Simulation summary

- EuHfGe2O7 [C2]: DFT-r2SCAN DOS spin polarization at EF 99 %